r2SCAN, harmonic run on Lu3MgZrN5 (Cm, #8), element: Mg finished: one-dimensional root-mean-square displacement of magnesium at 298 K from r2SCAN = 0.081 Å